Formula	Case	Method	Remark	Result
aqueous cleavage of the Si-O bond of Si(OH)3-OGe(OH)3 (a cluster model of SiGe's oxide) by HF with H3PO4	1 M pre-complexed etchant, +3 explicit H2O, associative route	ωB97M-V/SMD//B3LYP-D4	this method missed its lab check	Gibbs energy of the reactant complex relative to the separated reactants (25 °C) 19.0 kJ/mol; Gibbs energy of the first transition state relative to the separated reactants (Si-F forms and H transfer, 25 °C) 59.5 kJ/mol; Gibbs energy of the first intermediate relative to the separated reactants (adduct, 25 °C) 30.5 kJ/mol; Gibbs energy of the second transition state relative to the separated reactants (H transfer, 25 °C) 31.7 kJ/mol; Gibbs energy of the second intermediate relative to the separated reactants (adduct, 25 °C) 18.5 kJ/mol; Gibbs energy of the third transition state relative to the separated reactants (Si-O breaks, 25 °C) 23.8 kJ/mol
OH⁻/N(CH3)4⁺ etching of the Si-H bond of Si(OH)3-H in water	1 M pre-complexed etchant, +3 explicit H2O, associative route	ωB97M-V/C-PCM//B3LYP-D4	this method missed its lab check	Gibbs energy of the reactant complex relative to the separated reactants (25 °C) -27.1 kJ/mol; Gibbs energy of the first transition state relative to the separated reactants (Si-O forms, 25 °C) 19.7 kJ/mol; Gibbs energy of the intermediate relative to the separated reactants (adduct, 25 °C) -3.9 kJ/mol; Gibbs energy of the second transition state relative to the separated reactants (Si-H breaks and H transfer, 25 °C) 24.6 kJ/mol; Gibbs energy of the product complex relative to the separated reactants (25 °C) -104.9 kJ/mol
aqueous oxidation of the Ge-Si bond in GeH(SiH3)2-SiH3, a cluster model of SiGe, by peracetic acid with HF	1 mol dm⁻³ preassociated etchant, 3 further water molecules treated explicitly, oxidation in one elementary step	ωB97M-V/C-PCM//B3LYP-D4	this method missed its lab check	Gibbs energy of the reactant complex relative to the separated reactants (25 °C) 36.0 kJ/mol; Gibbs energy of the transition state relative to the separated reactants (Ge-O forms, Si-O forms, Ge-Si breaks, O-O breaks and 4 H transfers, 25 °C) 128.5 kJ/mol; Gibbs energy of the product complex relative to the separated reactants (25 °C) -386.8 kJ/mol
aq. Br2 oxidation of GeH2(SiH3)-SiH3 (Ge-Si bond, SiGe cluster model)	single-step oxidation in 1 M etchant, 3 extra water molecules treated explicitly	PBE0-D3(BJ)/SMD//B3LYP-D4	this method missed its lab check	Gibbs energy of the reactant complex relative to the separated reactants (25 °C) 30.5 kJ/mol; Gibbs energy of the transition state relative to the separated reactants (Ge-Br forms, Si-Br forms, Ge-Si breaks and Br-Br breaks, 25 °C) 81.1 kJ/mol; Gibbs energy of the product complex relative to the separated reactants (25 °C) -242.7 kJ/mol
the aqueous cleavage of the Si-O bond of Si(CH3)(OH)2-OSiH3 (a cluster model of a low-k organosilicate) by HF	6 further explicit waters, etchant at 1 mol/L, associative path	ωB97M-V/SMD//B3LYP-D4	this method missed its lab check	Gibbs energy of the reactant complex relative to the separated reactants (25 °C) 20.9 kJ/mol; Gibbs energy of the first transition state relative to the separated reactants (Si-F forms, 25 °C) 62.3 kJ/mol; Gibbs energy of the intermediate relative to the separated reactants (adduct, 25 °C) 49.6 kJ/mol; Gibbs energy of the second transition state relative to the separated reactants (Si-O breaks and H transfer, 25 °C) 55.7 kJ/mol; Gibbs energy of the product complex relative to the separated reactants (25 °C) 11.8 kJ/mol
the aqueous cleavage of the Zn-O bond of Zn(OH)(H2O)2-OZn(OH)(H2O)2 (a cluster model of an oxide of In, Ga, Zn or Sn, such as IGZO or ITO) by two HF	3 further explicit waters, etchant at 1 mol/L, its parts already together, a path on which the metal first binds the new group	ωB97M-V/SMD//B3LYP-D4	this method missed its lab check; includes the metal's uptake of water; the metal may hold too few waters; forms with a further bridge, which can be much lower, were left out	Gibbs energy of the reactant complex relative to the separated reactants (25 °C) -70.5 kJ/mol; Gibbs energy of the first transition state relative to the separated reactants (Zn-F forms, 25 °C) -56.5 kJ/mol; Gibbs energy of the first intermediate relative to the separated reactants (with the bond whole and a new group other than water on the metal, 25 °C) -81.1 kJ/mol; Gibbs energy of the second transition state relative to the separated reactants (Zn-F forms, 25 °C) -57.8 kJ/mol; Gibbs energy of the second intermediate relative to the separated reactants (with the bond whole and a new group other than water on the metal, 25 °C) -82.0 kJ/mol; Gibbs energy of the third transition state relative to the separated reactants (H transfer, 25 °C) -44.8 kJ/mol
aqueous In-O scission with HF2⁻ as the etching species (InCl2(H2O)-OIn(OH)2(H2O) cluster for In2O3)	pathway with the entering group first bound to the metal, at 1 M etchant with 3 more explicit waters	PBE0-D3(BJ)/SMD//B3LYP-D4	this method missed its lab check; includes the metal's uptake of water; the metal may hold too few waters; forms with a further bridge, which can be much lower, were left out	Gibbs energy of the reactant complex relative to the separated reactants (25 °C) -38.0 kJ/mol; Gibbs energy of the first transition state relative to the separated reactants (In-F forms, 25 °C) -22.7 kJ/mol; Gibbs energy of the first intermediate relative to the separated reactants (with the bond whole and a new group other than water on the metal, 25 °C) -54.8 kJ/mol; Gibbs energy of the second transition state relative to the separated reactants (In-F forms, 25 °C) -24.2 kJ/mol; Gibbs energy of the second intermediate relative to the separated reactants (with the bond whole and a new group other than water on the metal, 25 °C) -62.6 kJ/mol; Gibbs energy of the third transition state relative to the separated reactants (2 H transfers, 25 °C) -22.6 kJ/mol
the aqueous cleavage of the Si-N bond of Si(CH3)(NH2)2-NHSiH3 (a cluster model of SiCN) by HF2⁻ with NH4⁺	3 further explicit waters, etchant at 1 mol/L, its parts already together, associative path	LC-ωPBE-D3(BJ)/SMD//B3LYP-D4	this method missed its lab check	Gibbs energy of the reactant complex relative to the separated reactants (25 °C) 0.1 kJ/mol; Gibbs energy of the first transition state relative to the separated reactants (Si-F forms, 25 °C) 26.2 kJ/mol; Gibbs energy of the first intermediate relative to the separated reactants (adduct, 25 °C) -32.0 kJ/mol; Gibbs energy of the second transition state relative to the separated reactants (H transfer, 25 °C) -19.8 kJ/mol; Gibbs energy of the second intermediate relative to the separated reactants (adduct, 25 °C) -23.9 kJ/mol; Gibbs energy of the third transition state relative to the separated reactants (Si-F forms, 25 °C) 0.7 kJ/mol
HO2⁻-mediated cleavage of the Si-N bond of the silicon nitride cluster model SiH(OH)2-NHSiH3 in water, the O-O bond of HO2⁻ staying intact	3 additional explicit H₂O, etchant at 1 mol L⁻¹, associative reaction path	PBE0-D3(BJ)/SMD//B3LYP-D4	this method missed its lab check	Gibbs energy of the reactant complex relative to the separated reactants (25 °C) -16.6 kJ/mol; Gibbs energy of the first transition state relative to the separated reactants (Si-O forms, 25 °C) 23.3 kJ/mol; Gibbs energy of the first intermediate relative to the separated reactants (adduct, 25 °C) 11.8 kJ/mol; Gibbs energy of the second transition state relative to the separated reactants (H transfer, 25 °C) 18.2 kJ/mol; Gibbs energy of the second intermediate relative to the separated reactants (adduct, 25 °C) 13.2 kJ/mol; Gibbs energy of the third transition state relative to the separated reactants (Si-N breaks, 25 °C) 14.9 kJ/mol
aqueous Ta-O scission with HF2⁻ as the etching species (TaO(OH)2-OTaO(OH)2 cluster for Ta2O5)	no added explicit waters, c(etchant) = 1 mol dm⁻³, path starting with coordination of the new group to the metal	LC-ωPBE-D3(BJ)/SMD//B3LYP-D4	this method missed its lab check; includes the metal's uptake of water; the metal may hold too few waters; with so few waters the separated reactants lie too high, so the etchant seems too reactive; forms with a further bridge, which can be much lower, were left out	Gibbs energy of the reactant complex relative to the separated reactants (25 °C) 4.8 kJ/mol; Gibbs energy of the first transition state relative to the separated reactants (Ta-F forms and H transfer, 25 °C) 16.1 kJ/mol; Gibbs energy of the first intermediate relative to the separated reactants (with the bond whole and a new group other than water on the metal, 25 °C) -46.5 kJ/mol; Gibbs energy of the second intermediate relative to the separated reactants (with the bond whole and a new group other than water on the metal, 25 °C) -105.8 kJ/mol; Gibbs energy of the product complex relative to the separated reactants (25 °C) -57.0 kJ/mol
wet-etch step in which H3PO4 in water breaks the Sn-O bond of the SnO2 cluster model SnF3-OSn(OH)3	pathway with the entering group first bound to the metal, at 1 M etchant with 3 more explicit waters	ωB97M-V/C-PCM//B3LYP-D4	this method missed its lab check; includes the metal's uptake of water; the metal may hold too few waters; forms with a further bridge, which can be much lower, were left out	Gibbs energy of the reactant complex relative to the separated reactants (25 °C) -153.3 kJ/mol; Gibbs energy of the intermediate relative to the separated reactants (with the bond whole and a new group other than water on the metal, 25 °C) -190.6 kJ/mol; Gibbs energy of the product complex relative to the separated reactants (25 °C) -162.5 kJ/mol
splitting of the germanium model compound GeH(GeH3)2-GeH3 at the Ge-Ge bond by the NH2O⁻ anion in water	direct mechanism with no adduct intermediate, 3 additional explicit waters, etchant concentration 1 mol/L	ωB97M-V/SMD//B3LYP-D4	this method missed its lab check	Gibbs energy of the reactant complex relative to the separated reactants (25 °C) 24.6 kJ/mol; Gibbs energy of the intermediate relative to the separated reactants (with the bond broken and a new group on the center, 25 °C) 77.8 kJ/mol; Gibbs energy of the second transition state relative to the separated reactants (H transfer, 25 °C) 125.3 kJ/mol; Gibbs energy of the product complex relative to the separated reactants (25 °C) 43.6 kJ/mol
AcOOH-mediated oxidation of the silicon model compound Si(OH)3–SiH(SiH3)2 at its Si–Si bond in water	explicit solvation by 3 extra waters, 1 molar etchant, oxidation in more than one elementary step	LC-ωPBE-D3(BJ)/SMD//B3LYP-D4	this method missed its lab check	Gibbs energy of the reactant complex relative to the separated reactants (25 °C) 13.2 kJ/mol; Gibbs energy of the first transition state relative to the separated reactants (Si-O forms and H transfer, 25 °C) 68.1 kJ/mol; Gibbs energy of the first intermediate relative to the separated reactants (adduct, 25 °C) 66.7 kJ/mol; Gibbs energy of the second intermediate relative to the separated reactants (adduct, 25 °C) 48.1 kJ/mol; Gibbs energy of the third transition state relative to the separated reactants (Si-O forms, Si-Si breaks, O-O breaks and H transfer, 25 °C) 84.4 kJ/mol; Gibbs energy of the product complex relative to the separated reactants (25 °C) -509.7 kJ/mol
aqueous cleavage of the Ge-Ge bond of Ge(OGeH3)2(GeH3)-GeH3 (a cluster model of germanium under its native oxide) by F⁻	direct mechanism with no adduct intermediate, 3 additional explicit waters, etchant concentration 1 mol/L	ωB97M-V/C-PCM//B3LYP-D4	this method missed its lab check	Gibbs energy of the reactant complex relative to the separated reactants (25 °C) 42.8 kJ/mol; Gibbs energy of the first intermediate relative to the separated reactants (with the bond broken and a new group on the center, 25 °C) 97.4 kJ/mol; Gibbs energy of the second intermediate relative to the separated reactants (with the bond broken and a new group on the center, 25 °C) 93.2 kJ/mol; Gibbs energy of the third transition state relative to the separated reactants (H transfer, 25 °C) 98.9 kJ/mol; Gibbs energy of the product complex relative to the separated reactants (25 °C) 12.5 kJ/mol
aqueous cleavage of the Si-O bond of Si(CH3)2-O in the ring Si(CH3)2O(SiH2O) (a cluster model of a low-k organosilicate) by HF with H3O⁺	1 M pre-complexed etchant, +3 explicit H2O, associative route	PBE0-D3(BJ)/SMD//B3LYP-D4	this method missed its lab check	Gibbs energy of the reactant complex relative to the separated reactants (25 °C) 24.0 kJ/mol; Gibbs energy of the first transition state relative to the separated reactants (Si-F forms and H transfer, 25 °C) 40.0 kJ/mol; Gibbs energy of the first intermediate relative to the separated reactants (adduct, 25 °C) 42.0 kJ/mol; Gibbs energy of the second intermediate relative to the separated reactants (adduct, 25 °C) 30.2 kJ/mol; Gibbs energy of the third transition state relative to the separated reactants (Si-O breaks, 25 °C) 39.9 kJ/mol; Gibbs energy of the product complex relative to the separated reactants (25 °C) -95.2 kJ/mol
the aqueous oxidation of the Si-H bond of Si(OH)3-H by H2SO5	3 further explicit waters, etchant at 1 mol/L, its parts already together, multistep oxidation	PBE0-D3(BJ)/SMD//B3LYP-D4	this method missed its lab check	Gibbs energy of the reactant complex relative to the separated reactants (25 °C) 10.6 kJ/mol; Gibbs energy of the first transition state relative to the separated reactants (Si-O forms and 2 H transfers, 25 °C) 52.9 kJ/mol; Gibbs energy of the intermediate relative to the separated reactants (adduct, 25 °C) 47.5 kJ/mol; Gibbs energy of the second transition state relative to the separated reactants (H-O forms, Si-H breaks, O-O breaks and 2 H transfers, 25 °C) 77.4 kJ/mol; Gibbs energy of the product complex relative to the separated reactants (25 °C) -445.4 kJ/mol
the aqueous cleavage of the Si-N bond of SiF3-N(SiH3)2 (a cluster model of silicon nitride) by water	4 further explicit waters, in pure water, associative path	ωB97M-V/SMD//B3LYP-D4	this method missed its lab check	Gibbs energy of the reactant complex relative to the separated reactants (25 °C) 26.7 kJ/mol; Gibbs energy of the first intermediate relative to the separated reactants (adduct, 25 °C) 5.9 kJ/mol; Gibbs energy of the second transition state relative to the separated reactants (H transfer, 25 °C) 7.9 kJ/mol; Gibbs energy of the second intermediate relative to the separated reactants (adduct, 25 °C) 5.5 kJ/mol; Gibbs energy of the third transition state relative to the separated reactants (H transfer, 25 °C) 31.8 kJ/mol; Gibbs energy of the third intermediate relative to the separated reactants (adduct, 25 °C) 5.7 kJ/mol
aqueous oxidation of the Si-Si bond of SiH(OH)-SiH2 in the ring SiH(OH)(SiH2)5 (a cluster model of amorphous silicon) by HO2⁻	explicit solvation by 3 extra waters, 1 molar etchant, oxidation in more than one elementary step	PBE0-D3(BJ)/SMD//B3LYP-D4	this method missed its lab check	Gibbs energy of the reactant complex relative to the separated reactants (25 °C) -16.8 kJ/mol; Gibbs energy of the first transition state relative to the separated reactants (Si-O forms, 25 °C) 24.6 kJ/mol; Gibbs energy of the intermediate relative to the separated reactants (adduct, 25 °C) 3.3 kJ/mol; Gibbs energy of the second transition state relative to the separated reactants (Si-O forms, Si-Si breaks, O-O breaks and H transfer, 25 °C) 11.3 kJ/mol; Gibbs energy of the product complex relative to the separated reactants (25 °C) -505.7 kJ/mol
wet-etch step in which H3PO4 in water breaks the Si-O bond of the SiO2 cluster model Si(OSiH3)F2-OSiH3	no added explicit waters, c(etchant) = 1 mol dm⁻³, via an associative pathway	PBE0-D3(BJ)/SMD//B3LYP-D4	this method missed its lab check	Gibbs energy of the reactant complex relative to the separated reactants (25 °C) 27.9 kJ/mol; Gibbs energy of the first transition state relative to the separated reactants (Si-O forms, 25 °C) 46.2 kJ/mol; Gibbs energy of the intermediate relative to the separated reactants (adduct, 25 °C) 36.9 kJ/mol; Gibbs energy of the second transition state relative to the separated reactants (Si-O breaks and H transfer, 25 °C) 59.0 kJ/mol; Gibbs energy of the product complex relative to the separated reactants (25 °C) 37.4 kJ/mol
Al-N bond cleavage of Al(OH)2(H2O)-NHAl(OH)2(H2O) by aqueous H2O2 on a path conserving the O-O bond of H2O2, with Al(OH)2(H2O)-NHAl(OH)2(H2O) a cluster model of AlN	pathway with the entering group first bound to the metal, at 1 M etchant with 3 more explicit waters	ωB97M-V/C-PCM//B3LYP-D4	this method missed its lab check; includes the metal's uptake of water; the metal may hold too few waters; forms with a further bridge, which can be much lower, were left out	Gibbs energy of the reactant complex relative to the separated reactants (25 °C) -23.4 kJ/mol; Gibbs energy of the first transition state relative to the separated reactants (Al-O forms and 2 H transfers, 25 °C) 24.0 kJ/mol; Gibbs energy of the intermediate relative to the separated reactants (with the bond whole and a new group other than water on the metal, 25 °C) -11.4 kJ/mol; Gibbs energy of the second transition state relative to the separated reactants (Al-N breaks and H transfer, 25 °C) 39.6 kJ/mol; Gibbs energy of the product complex relative to the separated reactants (25 °C) -58.5 kJ/mol
aqueous-phase HF plus H3O⁺ step cleaving the Ge-Ge bond of GeH2(OH)-GeH3 (cluster representation of germanium)	extra explicit H2O: 3, etchant: 1 mol/L, preassociated, pathway: direct, no adduct	LC-ωPBE-D3(BJ)/SMD//B3LYP-D4	this method missed its lab check	Gibbs energy of the reactant complex relative to the separated reactants (25 °C) 18.2 kJ/mol; Gibbs energy of the transition state relative to the separated reactants (Ge-F forms, Ge-Ge breaks and 3 H transfers, 25 °C) 169.5 kJ/mol; Gibbs energy of the product complex relative to the separated reactants (25 °C) 2.6 kJ/mol
Si-C bond breaking by OH⁻ in the water-solvated Si(OH)3-CH3 cluster model of a low-permittivity organosilicate	1 extra explicit H2O, 1 M etchant, associative mechanism	ωB97M-V/C-PCM//B3LYP-D4	this method missed its lab check; with so few waters the separated reactants lie too high, so the etchant seems too reactive	Gibbs energy of the reactant complex relative to the separated reactants (25 °C) -26.2 kJ/mol; Gibbs energy of the first transition state relative to the separated reactants (Si-O forms and H transfer, 25 °C) 17.3 kJ/mol; Gibbs energy of the intermediate relative to the separated reactants (adduct, 25 °C) -0.9 kJ/mol; Gibbs energy of the second transition state relative to the separated reactants (Si-C breaks and 2 H transfers, 25 °C) 80.4 kJ/mol; Gibbs energy of the product complex relative to the separated reactants (25 °C) -120.1 kJ/mol
aqueous Si-Ge scission with OH⁻ as the etching species (Si(GeH3)(OH)2-GeH3 cluster for SiGe)	1 extra explicit H2O, 1 M etchant, associative mechanism	ωB97M-V/SMD//B3LYP-D4	this method missed its lab check; with so few waters the separated reactants lie too high, so the etchant seems too reactive	Gibbs energy of the reactant complex relative to the separated reactants (25 °C) -29.1 kJ/mol; Gibbs energy of the first transition state relative to the separated reactants (Si-O forms and 2 H transfers, 25 °C) 22.6 kJ/mol; Gibbs energy of the first intermediate relative to the separated reactants (adduct, 25 °C) -31.1 kJ/mol; Gibbs energy of the second transition state relative to the separated reactants (Si-Ge breaks, 25 °C) -30.1 kJ/mol; Gibbs energy of the second intermediate relative to the separated reactants (with the bond broken and a new group on the center, 25 °C) -74.0 kJ/mol; Gibbs energy of the third transition state relative to the separated reactants (H transfer, 25 °C) -52.3 kJ/mol
aqueous Hf-O scission with OH⁻ as the etching species (Hf(OH)F2-OHf(OH)3 cluster for HfO2)	3 extra explicit H2O, [etchant] = 1 M, hydrolysis pathway	ωB97M-V/SMD//B3LYP-D4	this method missed its lab check; includes the metal's uptake of water; the metal may hold too few waters; forms with a further bridge, which can be much lower, were left out	Gibbs energy of the reactant complex relative to the separated reactants (25 °C) -178.3 kJ/mol; Gibbs energy of the transition state relative to the separated reactants (Hf-O breaks, 25 °C) -113.4 kJ/mol; Gibbs energy of the product complex relative to the separated reactants (25 °C) -125.4 kJ/mol